Task: estimate the HSE06 result for a neutral ytterbium-site vacancy (V_{Yb}) in Yb4As3 (space group #220) (28-atom cell).
Answer: mean density of states in a window of roughly ±0.4 eV centred on EF 0.531 states/eV per atom